compound, system, theory, remark, result
solid C10H36N10Si2 (SMILES CN(C)N[SiH](NN(C)C)N(N(C)C)[SiH](NN(C)C)NN(C)C), "molecular solid, P-1, 4 f.u. per primitive cell", PBE0-D4//rev-vdW-DF2, the same calculation in rev-vdW-DF2 missed its lab check on differences between like compounds, static sublimation energy (no vibrations) 112.3 kJ/mol; sublimation enthalpy at 298 K (estimated as the static energy minus 2RT) 107.3 kJ/mol; D4 dispersion part of the static sublimation energy 117.7 kJ/mol
sublimation 1/2 Cu2(iPr-amd)2(s) → CuC8H17N2(g), "molecular solid, C2/c, 4 f.u. per primitive cell", r²SCAN-D4//rev-vdW-DF2, the same calculation in rev-vdW-DF2 missed its lab check on differences between like compounds, static sublimation energy (no vibrations) 301.7 kJ/mol; sublimation enthalpy at 298 K 293.9 kJ/mol